Simulation summary

[r²SCAN] Sr5LaAlHf3Ge2O18 (space group P21/m): volume = 12.3 Å³/atom